With r2SCAN on HSE06 geometries, we obtain for carbon on the silicon site adjacent to a silicon vacancy defect in 4H-carborundum (4H polytype, charge -1, spin 3/2, on the hexagonal site of Si and the quasi-cubic site of Si, about Cs symmetry, nucleus: Si with 4 C at 1.84 to 1.93 Å, 3.52 Å from the atom with the most spin, mean of 2 alike) (remark: the isotropic part lacks core polarization) an isotropic ²⁹Si hyperfine parameter A_iso of 8.52 MHz and an axial component b of the ²⁹Si hyperfine tensor (A∥ = a + 2b) of -0.33 MHz.
Calculations on a 5-layer stack of BN in Ab Ca Bc Ab Ba stacking (sites lettered from the bottom, anions in capitals) with DFT (LDA) (remark: not checked against measurements) yield a vertical distance between the adjacent surface atomic planes of layers 1 and 2, counted from the bottom of 3.227 angstrom, a vertical distance between the adjacent surface atomic planes of layers 2 and 3, counted from the bottom of 3.233 angstrom, a vertical distance between the adjacent surface atomic planes of layers 3 and 4, counted from the bottom of 3.229 angstrom and a vertical distance between the adjacent surface atomic planes of layers 4 and 5, counted from the bottom of 3.248 angstrom.
With LC-ωPBE-D3(BJ)/SMD//B3LYP-D4, we obtain for the rupture of the Zr–N bond of Zr(OH)3-NH2 (a molecular model of the oxidised surface of zirconium nitride) by the HF2⁻ anion in water (3 further explicit waters, etchant at 1 mol/L, a path on which the metal first binds the new group) (remark: this method missed its lab check; the change with temperature is unreliable; the metal has fewer neighbors than in many solids, so may react far more easily than its film; the metal may hold too few waters; ωB97M-V's barriers on metals are below measured ones) a log10 of the pseudo-first-order Eyring rate constant per bond in s⁻¹ at 80 °C and 1 mol/L etchant of 5.9.
With r2SCAN on HSE06 geometries, we obtain for a substitutional sulfur atom adjacent to a monovacancy in diamond cubic elemental silicon (Fd-3m) (charge -1, spin 1/2, about Cs symmetry) (remark: sensitive to the k-mesh) a spin population summed over all S atoms of 0.01 electrons and a spin population summed over all Si atoms of 0.99 electrons.
With transition-state theory on ωB97M-V//r2SCAN+rVV10, we obtain for the reaction Mo(C6H6)(C6H6·H)* + H2 → Mo(C6H6·H)(H2)* + C6H6 (with further changes of bonds, with the co-reactant's H-H bond parted) on amorphous SiO2 with 4.1 OH per nm², carrying the product of O-H* + Mo(C6H6)2 → O-Mo(C6H6)(C6H6·H)* (1.45 nm² cell, gas at 10 Pa) (remark: not checked against measurements; a lower path may exist; from a constrained structure, not a true saddle; one patch of a glass that a learned potential made; other bonds change too; the precursor's own reaction is doubtful; the slab has a lower form; with estimated vibrations) a log10(net TOF / s⁻¹) at 150 °C, without competing reactions of -11.1, a log10(net TOF / s⁻¹) at 250 °C, without competing reactions of -8.4, a log10(net TOF / s⁻¹) at 350 °C, without competing reactions of -6.5 and a log10(net TOF / s⁻¹) at 450 °C, without competing reactions of -5.1.
With PBEsol (partly with r2SCAN force constants) + T-matrix and Boltzmann transport, we obtain for a boron-on-hafnium substitution in monoclinic hafnium dioxide (charge -1, B relaxed off the site, like an interstitial beside a vacancy, no free-carrier scattering, 1e20 defects/cm³, averaged over directions) (remark: the same calculation in r2SCAN missed its lab check on dopants that give free carriers; the defect's scattering is probably a little low; the host's anharmonic force constants fit less well than usual) a κ_lat at 300 K with the defect modeled as a pure force-constant perturbation of 9.28 W m⁻¹ K⁻¹.
Calculations on the gas-phase monomerization of [CuI]2 with r2SCAN-D4//ωB97X-D3(BJ) (remark: not checked against measurements) yield a 0 K bond dissociation energy of 2.59 eV.
With RPBE on r2SCAN geometries, we obtain for an Au atom occupying an Ta site in amorphous Ta4N5 (mean over sites) (remark: not checked against measurements; a learned potential made the glass; only 1 site gave a value; sites were chosen for an easy hop of the host's atom) a hopping barrier to a neighbouring vacant Ta site of 0.84 eV.